DFT results

[r2SCAN+rVV10] CsClF6 (space group R-3m): ΔEf = -1.35 eV atom⁻¹
[r2SCAN] Au3NbSe2Te2 (space group Cmm2): ΔEf = -0.35 eV atom⁻¹